Simulation summary

| Crystal | Space group | Method | Result |
|---|---|---|---|
| ordered AuSe₀.₅S₀.₅ | Cm | r²SCAN+rVV10 | electric field gradient V_zz at Se -16.2 ×10²¹ V/m²; EFG asymmetry parameter η at the Se site 0.03; electric field gradient V_zz at S -6.26 ×10²¹ V/m²; EFG asymmetry parameter η at the S site 0.19; magnitude of C_Q(S) 10.5 MHz; highest-frequency S NQR line 5.28 MHz |
| AgCdAlTe3 | Cm | r²SCAN+rVV10 | shear modulus 14.9 GPa; modulus of elasticity 40.4 GPa; Poisson coefficient 0.36; density ρ 5.50 g cm⁻³; inverse volume compressibility 46.6 GPa; universal anisotropic index 0.93 |